r2SCAN meta-GGA gives Sr₂PtCu₃ (R3̄m) a resistivity at 300 K of 51.8 μΩ cm. HSE06 hybrid DFT predicts that AlTaO4 (P2/c) (on the lattice of AlVO4) has a computed band gap of 5.33 eV. DFT (PBEsol) predicts that Ir6Ge2Si (P-6) (remark: without LO-TO splitting) has a highest zone-center phonon of 398 cm-1. PET-MAD-S 1.6 (machine-learned potential) gives Na₄GaI₂Cl₃ (Cm) a bulk modulus of 20 GPa. r²SCAN+SOC gives Sr₂Cu₂InSi (P4mm) a formation energy of -0.31 eV/atom. HSE06 hybrid DFT gives MgZn₃Zr₄Rh₄ (I4mm) a volume of 16.7 Å³/atom. r²SCAN+D3(BJ) predicts that Na2SbO3F (I4mm) has a hole mass (harmonic mean over directions) of 1.336 m_e. r²SCAN+D3(BJ)-ATM predicts that MgCd₂WO₆ (R3) has a mean electronic relative permittivity of 4.900, a long-wavelength refractive index (mean over directions) of 2.213 and a birefringence (extraordinary less ordinary index) of -0.038. PBEsol0 predicts that Cu₂CdSiSe₂Te₂ (Fmm2) has a computed band gap of 1.85 eV. r2SCAN meta-GGA gives CaMgC₃ (Pmn2₁) a mean distance from Ca to its 5 nearest neighbours of 2.496 Å. HSE06 hybrid DFT predicts that FeCo₃Ni₂Zn₂N₂ (Fmmm) has a volume of 11.0 Å³/atom. WC gives KInSTe (Cc) a computed smallest direct gap of 1.595 eV.